DFT results

Calculations on B on Ga's site next to Mn on Ga's site in wurtzite GaN in P63mc (charge +1, spin 3/2, about C1 symmetry, nucleus: Ga with 4 N at 1.94 to 1.98 Å, 3.12 Å from the atom with the most spin) with r2SCAN on HSE06 geometries (remark: the isotropic part lacks core polarization; in a test radical the isotropic part was over 25% off the all-electron value) yield an isotropic ⁶⁹Ga hyperfine coupling a of 29.8 MHz and an axial ⁶⁹Ga hyperfine coupling b (A∥ = a + 2b) of 1.73 MHz.